| Compound | Symmetry | Case | Method | Remark | Formation energy [eV] |
|---|---|---|---|---|---|
| PtSnSe4 | #164 | neutral platinum self-interstitial (Pt_i), 24-atom supercell, referenced to the pure elements | MACE-MPA-0 (machine-learned potential) | doubtful: it includes the strain energy of another functional's geometry | 1.23 |
| GeSi3C3Sn | P3m1 | neutral Si vacancy (next to 4 C), 32-atom cell, from the pure elements | PBEsol | - | 4.20 |
| GeSi2N4 | #9 | neutral germanium vacancy defect (VGe), 28-atom supercell, referenced to the pure elements | PBE+D3(BJ) | doubtful: it includes the strain energy of another functional's geometry | 7.68 |
| GeSe2 (germanium diselenide) | - | neutral germanium vacancy defect (VGe) in a sheet, supercell size: 36 atoms, chemical potential limit: Ge-rich | PBE | - | 3.16 |
| ordered In0.75Ga0.25Sb | #160 | neutral indium on the antimony site (InSb) (site 4 of 4), 32-atom supercell, referenced to the pure elements | optB88-vdW | doubtful: it includes the strain energy of another functional's geometry | 1.12 |
| TiCoGe2Si2 | R3m | neutral Ti interstitial, 24-atom cell, from the pure elements | PBE | - | 0.40 |
| Sn2HfS4Se2 | #156 | neutral selenium vacancy defect (VSe) (next to 3 Hf), 36-atom supercell, referenced to the pure elements | PBE+D3(BJ) | doubtful | 3.73 |
| HfTi7N4 | Amm2 | neutral N vacancy (site 1 of 3), 24-atom cell, from the pure elements | PET-MAD-S 1.6 (machine-learned potential) | - | 4.82 |
| ordered Mg0.25Zn0.75O | #221 | neutral zinc on the magnesium site (ZnMg), 32-atom supercell, referenced to the pure elements | PW91 | doubtful: it includes the strain energy of another functional's geometry | 2.97 |
| Cs2GeCl6 (cesium hexachlorogermanate) | #225 | neutral cesium self-interstitial (Cs_i), 36-atom supercell, referenced to the pure elements | PBEsol | - | -0.18 |
| NiPdSi2 | #26 | neutral palladium on the nickel site (PdNi), 32-atom supercell, referenced to the pure elements | PBE | - | 0.10 |
| ordered In0.5Ga0.25Al0.25N | #6 | neutral indium on the gallium site (InGa), 32-atom supercell, referenced to the pure elements | PBE | - | 1.33 |
| Al4CuPt | #97 | neutral aluminum on the platinum site (AlPt), 24-atom supercell, referenced to the pure elements | r2SCAN | - | 2.56 |
| Ge3Si3N8 | R3 | neutral N vacancy (next to 2 Ge and 1 Si), 28-atom cell, from the pure elements | vdW-DF-cx | doubtful: it includes the strain energy of another functional's geometry | 3.45 |
| Sb6Se2Te7 | #12 | neutral antimony self-interstitial (Sb_i), 30-atom supercell, referenced to the pure elements | rev-vdW-DF2 | - | 1.67 |
| α-VSO5 | - | neutral interstitial hydrogen atom (H_i), 28-atom supercell, referenced to the pure elements | PBEsol | - | -0.11 |
| ordered Sn0.125Ge0.4375Si0.4375 | #5 | neutral germanium vacancy defect (VGe) (site 1 of 4), 32-atom supercell, referenced to the pure elements | PBE | doubtful: it includes the strain energy of another functional's geometry | 2.19 |
| wolframite-type scandium tantalate | #13 | neutral oxygen vacancy defect (VO) (next to 2 Sc and 1 Ta), 24-atom supercell, referenced to the pure elements | LDA | doubtful: it includes the strain energy of another functional's geometry | 7.60 |
| WTaSe4 | - | neutral selenium vacancy defect (VSe) (next to 1 Ta and 2 W) in a sheet, 36-atom supercell, referenced to the pure elements | r2SCAN | - | 3.06 |
| rock-salt InN | Fm-3m | neutral In vacancy, 32-atom cell, N-rich | PBE | doubtful: it includes the strain energy of another functional's geometry | 3.95 |
| ordered AlP0.5As0.5 | #156 | neutral arsenic vacancy defect (VAs) (site 2 of 2), 32-atom supercell, referenced to the pure elements | r2SCAN | doubtful: it includes the strain energy of another functional's geometry | 4.60 |
| ordered Ge0.3Si0.7 | #8 | neutral interstitial copper atom (Cu_i), supercell size: 30 atoms, chemical potential limit: Si-rich | LDA | - | 1.34 |
| AlGa2In3As6 | #156 | neutral gallium self-interstitial (Ga_i), 36-atom supercell, referenced to the pure elements | PBEsol | doubtful | 2.02 |
| PtNi3Si4 | #6 | neutral platinum on the nickel site (PtNi) (site 3 of 3), 32-atom supercell, referenced to the pure elements | PBEsol | - | -0.22 |
| NbTaO5 | #26 | neutral oxygen self-interstitial (O_i), 28-atom supercell, referenced to the pure elements | revPBE | doubtful: it includes the strain energy of another functional's geometry | 1.76 |
| α-rhombohedral boron | - | neutral lattice vacancy (VB) (7-fold site), 48-atom supercell, referenced to the pure elements | WC | doubtful: it includes the strain energy of another functional's geometry | 3.22 |
| cubic barium titanate | - | neutral oxygen vacancy defect (VO), 35-atom supercell, referenced to the pure elements | MACE-MPA-0 (machine-learned potential) | - | 4.40 |
| ZrN | P63/mmc | neutral Zr vacancy, 36-atom cell, N-rich | r2SCAN | - | 0.29 |
| CuPt-ordered In0.5Ga0.5As | - | neutral indium on the gallium site (InGa), 28-atom supercell, referenced to the pure elements | PBEsol | - | 0.14 |
| ZrHf2S4Te2 | - | neutral hafnium vacancy defect (VHf) in a sheet, 36-atom supercell, referenced to the pure elements | r2SCAN | - | 6.63 |
| chalcopyrite cadmium tin arsenide | #122 | neutral arsenic on the tin site (AsSn), 32-atom supercell, referenced to the pure elements | PBEsol | - | 1.10 |
| Ru (ruthenium) | - | neutral interstitial hydrogen atom (H_i), 36-atom supercell, referenced to the pure elements | SevenNet-l3i5 (machine-learned potential) | - | 1.08 |